First-principles data

BaMgVF6 (Cccm) by r2SCAN+U -> density 4.11 g/cm³, energy above competing phases 21 meV/atom
trigonal Gd3In5O12 (No. 157) by r2SCAN -> density 7.29 g/cm³, energy above competing phases 29 meV/atom, cohesive energy 5.43 eV/atom
cubic CsAgSn2 (No. 227) by r2SCAN -> density 5.46 g/cm³, energy above competing phases 57 meV/atom, cohesive energy 2.69 eV/atom, states at Fermi level 0.14 per eV per atom
monoclinic Li7O2 (No. 11) by r2SCAN -> density 1.10 g/cm³, energy above competing phases 75 meV/atom, cohesive energy 3.10 eV/atom, states at Fermi level 0.16 per eV per atom
tetragonal SrH2 (No. 129) by r2SCAN -> density 3.27 g/cm³, cohesive energy 2.79 eV/atom; vs experimental value: SrH2 (Pnma): cohesive energy = 2.69 eV per atom; SrH2 (orthorhombic, Pnma): density = 3.26 g/cm³
Zn11Ga2O14 (P2/m), no spin by r2SCAN+U -> density 5.79 g/cm³
tetragonal Ni9Pt (No. 123) by r2SCAN -> density 10.79 g/cm³, energy above competing phases 48 meV/atom, cohesive energy 4.74 eV/atom, states at Fermi level 1.26 per eV per atom
trigonal MnCuZnP2 (No. 156) by r2SCAN+rVV10 -> density 5.34 g/cm³, energy above competing phases 106 meV/atom, cohesive energy 3.53 eV/atom, states at Fermi level 0.32 per eV per atom
monoclinic Ca3LaMnBi5 (No. 12) by r2SCAN -> density 7.05 g/cm³, energy above competing phases 181 meV/atom, cohesive energy 3.15 eV/atom, states at Fermi level 0.19 per eV per atom
orthorhombic Mg2(SO4)S (No. 33) by r2SCAN -> density 2.31 g/cm³, energy above competing phases 115 meV/atom, cohesive energy 4.52 eV/atom
CoGaNbO6 (Pnc2) by r2SCAN+U -> density 5.82 g/cm³, states at Fermi level 0.088 per eV per atom
trigonal Ag2PtMoTe6 (No. 147) by r2SCAN+rVV10 -> density 8.19 g/cm³, energy above competing phases 41 meV/atom, cohesive energy 3.55 eV/atom, states at Fermi level 0.26 per eV per atom
hexagonal Mn2CN (No. 187) by r2SCAN -> density 6.61 g/cm³, energy above competing phases 400 meV/atom, cohesive energy 4.70 eV/atom, states at Fermi level 0.21 per eV per atom
monoclinic Cs3ZnInSn3 (No. 11) by r2SCAN -> density 4.38 g/cm³, energy above competing phases 9 meV/atom, cohesive energy 2.27 eV/atom
rhombohedral IrTaNbO7 (No. 160) by r2SCAN+rVV10 -> density 6.88 g/cm³, energy above competing phases 329 meV/atom, cohesive energy 6.35 eV/atom, states at Fermi level 0.31 per eV per atom
orthorhombic TeS2 (No. 40) by r2SCAN+rVV10 -> density 3.58 g/cm³, energy above competing phases 74 meV/atom, cohesive energy 2.81 eV/atom